[PBEsol + transition-state theory with r2SCAN vibrations] cubic LuAl3 in Pm-3m, cubic, exactly stoichiometric (remark: the same calculation in r2SCAN missed its lab check on diffusion in compounds; a lower path may exist): -d ln D/d(1/kBT) at 300 °C, D being the net-transport (not tracer) diffusivity of Al = 2.20 eV, base-10 logarithm of the net-transport diffusion coefficient of aluminum, as distinct from its tracer value, in cm²/s at 100 °C = -30.0, base-10 logarithm of the net-transport diffusion coefficient of aluminum, as distinct from its tracer value, in cm²/s at 300 °C = -19.6, base-10 logarithm of the net-transport diffusion coefficient of aluminum, as distinct from its tracer value, in cm²/s at 400 °C = -16.8
[r2SCAN+rVV10] atomic O adsorbed on bare α-Al2O3(1-102), adsorbate density 0.82 nm^-2: shortest adsorbate–surface O–Al distance = 1.77 Å, minimum O_ads–O_surf bond length = 1.51 Å
[transition-state theory on rev-vdW-DF2//r2SCAN+rVV10] bare Ru(0001) surface, RuO4 adsorbed on a full inhibitor layer of benzotriazole (bound by benzotriazole → C6H5N3*; 1.9 per nm²), less one molecule per cell,, simulation cell cross-section 1.57 nm² (remark: not checked against measurements; its electronic state is in doubt; with estimated vibrations): Arrhenius E_des for intact molecular desorption at 250 °C = 3.88 eV, log10 of the molecular desorption rate constant in s⁻¹ at 150 °C = -28.5, log10 of the molecular desorption rate constant in s⁻¹ at 250 °C = -19.6, log10 of the molecular desorption rate constant in s⁻¹ at 350 °C = -13.6
[PBEsol ΔSCF on r2SCAN+rVV10 geometries] bare AlN(10-10), Al atom (bonded to 3 Cl, and to 2 N and Al of the surface) of intact adsorbed AlCl3, coverage 1.08 per nm² (remark: not checked against measurements; at best metastable, as a reacted form is lower): Al 2p3/2 core-level shift with respect to Al bound to 3 Cl atoms in gaseous AlCl3 = -2.41 eV
[harmonic transition-state theory on r2SCAN+rVV10//rev-vdW-DF2] CHCO* → CH* + CO* on Co(0001) (remark: the same calculation in rev-vdW-DF2 missed its lab check on barriers): decadic logarithm of the forward rate coefficient in s⁻¹ at 200 °C = 6.5, decadic logarithm of the forward rate coefficient in s⁻¹ at 300 °C = 7.7, decadic logarithm of the forward rate coefficient in s⁻¹ at 400 °C = 8.5, log10 of the backward rate constant in site⁻¹ s⁻¹ at 300 °C and unit coverages = 6.6
[transition-state theory on r2SCAN+rVV10] bare Mo(110) surface, reaction MoCl5 → MoCl4* + Cl* at a full inhibitor layer of methanethiol (bound by MeSH → CH3S* + ½ H2; 7.8 per nm²), less one molecule per cell,, 10 Pa gas pressure, 1.54 nm² cell (remark: not checked against measurements; each molecule is taken to wait as the bound ion; from a constrained structure, not a true saddle; the adsorbed precursor is ionized, so this holds only at about one per cell; the inhibitors move aside, over an unknown barrier; the product can fall back, so it assumes a further step that takes 1 s; with estimated vibrations): log10 of the net turnover frequency in s⁻¹ at 250 °C, neglecting competing reactions = -8.2, log10 of the net turnover frequency in s⁻¹ at 400 °C, neglecting competing reactions = -6.6, log10 of the net turnover frequency in s⁻¹ at 550 °C, neglecting competing reactions = -5.6
[r2SCAN meta-GGA] a-InGaZnO4 (cooling rate 270 K/ps), O atom (bonded to 1 Ga and 2 Zn; to 2 Ga and 2 Zn without the defect; 3.20 Å from the defect) at interstitial H (charge -1; as H on metal; nearest metals Zn at 1.6 Å, Ga at 2.4 Å, Ga at 2.6 Å, Zn at 3.3 Å and Zn at 3.4 Å) (remark: such values missed their lab check; a learned potential made the glass; usually not the lowest form at this charge; includes a lasting rearrangement of the glass): ¹⁷O quadrupolar coupling constant C_Q = -5.12 MHz, EFG asymmetry parameter η = 0.86
[scalar-relativistic LDA] an isolated pair of neutral Kr and La atoms, lowest electronic state found, classical scattering by the repulsive part of the potential, by centre-of-mass energy (remark: not checked against measurements): diffusion cross section at 100 eV = 5.72 Å², diffusion cross section at 300 eV = 3.46 Å², diffusion cross section at 1000 eV = 1.84 Å², diffusion cross section at 3000 eV = 0.977 Å²
[r2SCAN on HSE06 geometries] antiferrodistortive strontium titanium trioxide, aluminum substitutional on titanium, charge 0, spin 1/2, about C1 symmetry, nucleus: O with 1 Al at 1.90 Å, 1 Ti at 1.96 Å and 4 Sr at 2.75 to 2.78 Å, 2.61 Å from the atom with the most spin (remark: this charge is never the stable one; some of the distortion may be the host's own; the sign means little, as η is near 1): ¹⁷O quadrupole coupling constant = 2.10 MHz
[ωB97M-V/SMD//B3LYP-D4] the aqueous cleavage of the Si-O bond of Si(OH)2-O in the ring Si(OH)2O(SiH2O)3 (a cluster model of SiO2) by water (helped by H3PO4), 3 further explicit waters, etchant at 1 mol/L, associative path (remark: this method missed its lab check; the change with temperature is unreliable): ΔG‡ at 80 °C (maximum rise in G from the reactants or any prior minimum) = 107.6 kJ mol⁻¹, log10 of the reaction rate per bond in 1/s from the Eyring equation at 80 °C with 1 M etchant = -3.1, ΔG‡ at 160 °C (maximum rise in G from the reactants or any prior minimum) = 127.6 kJ mol⁻¹, log10 of the reaction rate per bond in 1/s from the Eyring equation at 160 °C with 1 M etchant = -2.4
[RPBE on r2SCAN+rVV10 geometries] a shorted capacitor of wurtzite Al0.67Sc0.33N (0001) between Ti-ended TiN(111) electrodes, 8 cation planes thick, ordered alloy with zigzag chains of the rarer cation, at +2% biaxial strain, rock-salt TiN strained to fit the film, abrupt single-domain model (remark: the same calculation in HSE06 missed its lab check): electron injection barrier at the electrode from which the polarization points away = 0.37 eV, n-type SBH (polarization into the interface) = 1.34 eV, hole barrier height for polarization directed away from the interface = 2.34 eV, hole barrier height for polarization directed toward the interface = 1.37 eV
[a collision-limit estimate on ωB97M(2)//PBE0-D3(BJ)] gas-phase reaction BH3(NH3) → BH3 + NH3 (remark: not checked against measurements): log10 of an upper bound on the high-pressure rate constant in s⁻¹ at 200 °C = 4.5, log10 of an upper bound on the high-pressure rate constant in s⁻¹ at 300 °C = 6.8, log10 of an upper bound on the high-pressure rate constant in s⁻¹ at 400 °C = 8.3
[r2SCAN+rVV10] a-Si3N4 with 4.3 NH2/nm² and 4.3 NH/nm², reaction [C4H11O3Si]* + Mo(CO)6 → [C4H11O3Si]Mo(CO)5* + CO at a full inhibitor layer of butyltrihydroxysilane (bound by Si(nBu)(OH)3 + NH2* → SiC4H11O3* + NH3; 3.4 per nm²), less one molecule per cell,, simulation cell cross-section 1.16 nm² (remark: not checked against measurements; its edge-sharing tetrahedra may be unusually reactive; one patch of a glass that a learned potential made; the reference layer relaxed to a lower form; the slab has a lower form): reaction energy to the adsorbed products, relative to the separated reactants = 0.10 eV
[PBEsol ΔSCF on r2SCAN geometries] zincblende gallium monoarsenide, boron substitutional on arsenic, charge 0, atom: As with 4 Ga at 2.40 to 2.49 Å, 4.4 Å from the defect (remark: such values missed their lab check; one k-point can split like atoms by about 0.3 eV; less sure, as charge may have moved towards the hole): As 3d core-level shift relative to the perfect crystal = 0.16 eV
[HSE06 on r2SCAN geometries] amorphous oxide with a metal composition of In:Ga:Zn = 2:3:1, Ga atom (bonded to 4 O; 3.74 Å from the defect) at an O vacancy holding two H (charge 0; as two H on metals; the missing O was bonded to 1 In and 2 Ga; nearest metals Ga at 1.8 Å, In at 2.1 Å, Ga at 2.5 Å, Zn at 3.3 Å and Ga at 3.4 Å) (remark: such values missed their lab check; a learned potential made the glass): ⁷¹Ga QCC (C_Q) = 29.6 MHz
[r2SCAN meta-GGA] amorphous In-Zn-O with In:Zn = 1:3, Zn atom (bonded to 4 O; 2.42 Å from the defect) at interstitial H (charge +1; as a hydroxyl; nearest metals Zn at 2.3 Å, Zn at 2.4 Å, Zn at 2.4 Å, Zn at 2.6 Å and Zn at 2.6 Å) (remark: not checked against measurements; a learned potential made the glass; without the cell's charged background, about 0.2 eV higher per unit of positive charge; with the core hole its sign may differ): ΔEB(Zn 1s, initial state) with respect to the pristine-film Zn average = 0.02 eV, change in the atom's initial-state Zn 1s binding energy on introducing the defect = 0.10 eV
[DFT (PBEsol)] wurtzite AlN with Sc on 16.7% of the cation sites, stress-free, one quasi-random Al40Sc8N48 cell, uniform polarization reversal through the layered hexagonal structure (remark: not checked against measurements): ferroelectric switching energy barrier = 116.0 meV per formula unit, ΔE between final and initial polarization states, E_final − E_initial, with dopants kept on their original sites = 0.9 meV per formula unit
[r2SCAN-D4//ωB97X-D3(BJ)] the gas-phase abstraction SiH(CH3)3 + H → Si(CH3)3 + H2 (remark: the same calculation in ωB97M-V missed its lab check on activation energies; a lower saddle may exist): enthalpy of the doublet transition state relative to the separated reactants at 298 K = -15.8 kJ mol⁻¹
[a collision-limit estimate on r2SCAN-D4//PBE0-D3(BJ)] gas-phase reaction GaCl2(NH2) → GaCl2 + NH2 (remark: not checked against measurements): log10 of an upper bound on the high-pressure rate constant in s⁻¹ at 200 °C = -19.4, log10 of an upper bound on the high-pressure rate constant in s⁻¹ at 300 °C = -12.9, log10 of an upper bound on the high-pressure rate constant in s⁻¹ at 400 °C = -8.3
[scalar-relativistic ωB97M-V] isolated H⁰–I⁰ atom pair, classical trajectories on the repulsive branch of the lowest potential curve found, at the stated c.m. energy (remark: not checked against measurements): diffusion cross section at 100 eV = 1.23 Å², diffusion cross section at 300 eV = 0.569 Å², diffusion cross section at 1000 eV = 0.210 Å², diffusion cross section at 3000 eV = 0.0681 Å²
[LC-ωPBE-D3(BJ)/SMD//B3LYP-D4] aqueous cleavage of the As-O bond of As(OH)2-OAs(OH)2 (a cluster model of the native oxide of a III-V compound of As) by acid hydrolysis with H3O⁺, plus 3 explicit H2O, etchant conc. 1 M, proceeding associatively (remark: this method missed its lab check; probably too high, as the hydronium must stay beside the bond): Gibbs free energy of the reactant complex relative to the separated reactants at 25 °C = 15.7 kJ mol⁻¹, ΔGIM relative to the sum of the isolated reactants (adduct intermediate, T = 25 °C) = 68.2 kJ mol⁻¹, free energy of the product complex with respect to the isolated reactants at 25 °C = 22.9 kJ mol⁻¹
[transition-state theory on r2SCAN+rVV10] bare Cu(111) surface, reaction Ru(EtCp)2 → Ru(EtCp)* + EtCp* (Ru(EtCp)2 = bis(ethylcyclopentadienyl)ruthenium) at a full inhibitor layer of 3-hexyne (bound by hexyne → C6H9* + ½ H2; 2.7 per nm²), 10 Pa gas pressure, 1.48 nm² cell (remark: not checked against measurements; a surface atom is drawn up, over an unknown barrier; from a constrained structure, not a true saddle; the final products' energy is unknown; with estimated vibrations): log10 of the net turnover frequency in s⁻¹ at 150 °C, neglecting competing reactions = -39.7, log10 of the net turnover frequency in s⁻¹ at 250 °C, neglecting competing reactions = -32.2, log10 of the net turnover frequency in s⁻¹ at 350 °C, neglecting competing reactions = -27.1
[B3LYP-D4/C-PCM] aqueous-phase oxidation of SiH(SiH3)2-GeH3 (a model cluster for SiGe) with H2O2 at the Si-Ge bond, stepwise oxidative pathway, 1 M etchant, 3 added explicit waters (remark: this method missed its lab check; ωB97M-V's barriers for Ge and SiGe are far above those from measured etch rates): rise in G at 25 °C evaluated between the same two points as the ωB97M-V barrier = 136.7 kJ mol⁻¹
[r2SCAN+rVV10] HfO2:Co (6.25 cat%) in the monoclinic P21/c phase with compensating V_O on 3.12% of sites, σ = 0, single SQS configuration, Hf30Co2O62 (remark: not checked against measurements): mean electronic dielectric constant = 4.56